amorphous In-Ga oxide (In:Ga = 3:1), In atom (bonded to 6 O; 2.54 Å from the defect) at interstitial H (charge +1; as a hydroxyl; nearest metals In at 2.5 Å, In at 2.7 Å, In at 2.9 Å, In at 3.0 Å and In at 3.1 Å)
functional: DFT-r2SCAN
remark: not checked against measurements; a learned potential made the glass; without the cell's charged background, about 0.2 eV higher per unit of positive charge; with the core hole its sign may differ
In 1s binding energy shift in the initial-state approximation, relative to the In mean in the pristine film: 0.80 eV
initial-state In 1s core-level binding energy shift relative to the same atom in the defect-free structure: 0.41 eV

gaseous Al(tBu), name: (tert-butyl)aluminium
functional: binary-encounter-Bethe (BEB) theory on G0W0 levels//ωB97X-D3(BJ)
remark: not checked against measurements
ionization rate constant K_iz for Maxwellian electrons at T_e = 2 eV: 1.1e-15 m³/s
ionization rate constant K_iz for Maxwellian electrons at T_e = 3 eV: 6e-15 m³/s
ionization rate constant K_iz for Maxwellian electrons at T_e = 5 eV: 3e-14 m³/s
ionization rate constant K_iz for Maxwellian electrons at T_e = 10 eV: 1.3e-13 m³/s